Simulation summary

r²SCAN predicts that triclinic CaH4P2O8 [P-1] has a ratio of bulk modulus to shear modulus of 1.72, a longitudinal sound velocity v_L of 5.84 km/s, a shear-wave speed c_s of 3.34 km/s, an average speed of sound of 3.71 km/s, a Debye temperature of 513 K and a theoretical minimum κ_L of 1.5 W m⁻¹ K⁻¹.
r²SCAN predicts that tetragonal FePt12Zn3 [P4/mmm] has a mean atoms-in-molecules (AIM) basin volume for Fe of 9.4 Å³, a mean atoms-in-molecules (AIM) basin volume for Pt of 16.4 Å³ and a mean atoms-in-molecules (AIM) basin volume for Zn of 9.7 Å³.
r²SCAN gives tetragonal BaAg2F8 [I422] an enthalpy of formation of -2.05 eV/atom.
r²SCAN gives orthorhombic Ca2SnN2 [Cmce] a density of states at the Fermi level with spin-orbit coupling of 0.04 per eV per atom.
r²SCAN gives orthorhombic HfTi2C [Cmmm] an unscreened Drude ħω_p of 3.82 eV, a minimum unscreened ħω_p over polarizations of 3.10 eV, a lowest plasmon frequency of 17.51 eV, a localized surface plasmon resonance quality factor −ε_1/ε_2 at 633 nm of 0.13, a solar absorptivity of the opaque material of 47 % and a VLT (10 nm film) of 30 %.
r²SCAN+rVV10 predicts that BeIBr [Ima2] has an electron effective mass along b of 0.64 mₑ, an electron effective mass along a of 0.68 mₑ and a m_e* along c of 0.86 mₑ.
r²SCAN gives monoclinic Cu2Au6In [C2/m] a minimum copper–gold bond distance d_min of 2.75 angstrom and a minimum gold–indium bond distance d_min of 2.80 angstrom.
r²SCAN+rVV10 gives monoclinic BaSrAs [P2_1/m] a Ba 5d contribution to N(E_F) in states per eV per Ba atom of 0.32, a Sr 4d contribution to N(E_F) in states per eV per Sr atom of 0.22, an As 4s contribution to N(E_F) in states per eV per As atom of 0.007 and an As 4p contribution to N(E_F) in states per eV per As atom of 0.091.
r²SCAN+rVV10 predicts that tetragonal Rb2HgCdCl6 [I4/m] has an n-type DOS effective mass of 0.35 mₑ, an effective conduction band density of states (300 K) of 5.2e+18 cm⁻³, an E_CB2 − E_CB1 of 4.11 eV, an effective mass of holes of 0.92 mₑ, a valence band DOS mass of 2.9 mₑ and an effective density of states in the valence band at room temperature of 1.2e+20 cm⁻³.
r²SCAN gives orthorhombic Ti4PdCu [Cmmm] an elastic tensor component C11 of 189 GPa, an elastic tensor component C12 of 130 GPa, an elastic tensor component C13 of 104 GPa, an elastic tensor component C22 of 173 GPa, an elastic tensor component C23 of 130 GPa and an elastic tensor component C33 of 187 GPa.
r²SCAN predicts that tetragonal HfRh4In3 [I4/mmm] has an Im ε_inter at ħω = 0.5 eV of 24, an Im ε_inter at ħω = 0.75 eV of 17, an Im ε_inter at ħω = 1 eV of 22, an Im ε_inter at ħω = 1.25 eV of 22, an Im ε_inter at ħω = 1.5 eV of 17 and an Im ε_inter at ħω = 2 eV of 22.
r²SCAN predicts that tetragonal Ca5Pd2In [I4/mcm] has a Pd–Pd nearest-neighbor distance of 2.77 angstrom, a minimum calcium–palladium bond distance d_min of 3.04 angstrom and a minimum calcium–indium bond distance d_min of 3.37 angstrom.
r²SCAN gives La2Pd3PtSb4 [P-4m2] a density of states at the Fermi level with spin-orbit coupling of 0.36 per eV per atom.
r²SCAN predicts that rhombohedral CoNi2CuAl4 [R-3m] has an incompressibility of 163 GPa.
r²SCAN+U predicts that trigonal GaAlVF6 [P312] has an incompressibility of 43 GPa.
r²SCAN+rVV10 predicts that monoclinic TiVS4 [C2/m] has an average volume per atom of 18.4 Å3/atom.
r²SCAN predicts that tetragonal Hf2AuAl [P4/mmm] has a Hf 5d electron count per atom (filled states) of 3.2, an occupied Hf 5d band centre relative to E_F of -2.21 eV, an Au 5d electron count per atom (filled states) of 9.5, an occupied Au 5d band centre relative to E_F of -5.35 eV, an Al 3p electron count per atom (filled states) of 2.3 and an occupied Al 3p band centre relative to E_F of -3.07 eV.
r²SCAN predicts that monoclinic ScTa3Mn8 [Cm] has a modulus of rigidity of 94.3 GPa, a Young's modulus E of 212 GPa, a lateral contraction ratio ν of 0.12, a mass per unit volume of 9.66 g/cm^3, a bulk modulus of elasticity of 93.9 GPa and a Ranganathan–Ostoja-Starzewski anisotropy index of 0.05.
r²SCAN+rVV10 gives La2SnAs4 [P-4m2] a ρλ figure of merit along the worst transport axis of 80.6 ×10⁻¹⁶ Ω m².
r²SCAN+rVV10 gives KCu2RuBr8 [P-1] a magnetization M of 0.00 Bohr magnetons per atom.
r²SCAN predicts that BaLaSn3 [Cmcm] has a real part of the dielectric constant at a wavelength of 633 nm of 4.2 and an imaginary relative permittivity (2nk) at 633 nm of 15.
r²SCAN gives orthorhombic CoNi14Zn [Amm2] an average volume per atom of 10.7 Å3/atom.
r²SCAN gives Sc5Pt4Cu [P4/mmm] a ρλ figure of merit along the worst transport axis of 23.5 ×10⁻¹⁶ Ω m².
r²SCAN predicts that hexagonal ScO [P6_3/m] has a ρλ figure of merit along the worst transport axis of 267 ×10⁻¹⁶ Ω m².